Calculated properties

According to r²SCAN, a Cd atom occupying an Al lattice site (8-fold site) in Al<sub>3</sub>Co<sub>2</sub>Nb (P4/mmm) (substitution level 1/12) has a substitution energy of 2.6 eV.

According to MACE-MPA-0 (machine-learned potential), an Al atom occupying a Si lattice site in Hf<sub>4</sub>SiN<sub>2</sub> (Cmcm) (substitution level 1/4) has a substitution energy of 1.0 eV.

According to r²SCAN, Fe substituting for In (site 1 of 2) in InBP2 (P3m1) (1 in 8) has a substitution energy of -1.1 eV.

At the AM05 level, a Bi atom occupying a Nb lattice site in A15 AuNb<sub>3</sub> (substitution level 1/24) (remark: doubtful: it includes the strain energy of another functional's geometry) shows a substitution energy of 1.1 eV.

According to N12, a Bi atom occupying a Sn lattice site (5-fold site) in Sn<sub>2</sub>Rh<sub>2</sub>Sr (Cmme) (substitution level 1/12) (remark: doubtful: it includes the strain energy of another functional's geometry) has a substitution energy of 0.7 eV.

At the DFT-LDA level, Pt substituting for Ni (8-fold site) in Ti3Ni4 (R-3) (1 in 16) (remark: doubtful: it includes the strain energy of another functional's geometry) shows a substitution energy of -0.6 eV.

At the MACE-MPA-0 (machine-learned potential) level, Ni substituting for Zn in RhZnSn (F-43m) (1 in 8) shows a substitution energy of 0.7 eV.

At the rVV10 level, Nb substituting for Hf (site 1 of 2) in HfSnS4 (P3m1) (1 in 6) shows a substitution energy of 2.2 eV.

At the PET-MAD-S 1.6 (machine-learned potential) level, a Lu atom occupying a Sc lattice site in Sn<sub>2</sub>Al<sub>3</sub>RuSc<sub>3</sub> (P-62m) (substitution level 1/9) shows a substitution energy of -0.1 eV.

At the r2SCAN+D3(BJ) level, Zr substituting for Ir in B2 IrAl (Pm-3m) (1 in 16) shows a substitution energy of 3.3 eV.

At the MS-PBEl level, a Pb atom occupying a P lattice site (next to 2 P) in HgP<sub>2</sub> (P4<sub>3</sub>2<sub>1</sub>2) (substitution level 1/32) (remark: doubtful: it includes the strain energy of another functional's geometry) shows a substitution energy of 1.4 eV.

According to r2SCAN+SOC, a Hf atom occupying a Ta lattice site (site 1 of 3) in Ta<sub>2</sub>S<sub>3</sub> (P6<sub>3</sub>22) (substitution level 1/24) (remark: doubtful: it includes the strain energy of another functional's geometry) has a substitution energy of -1.2 eV.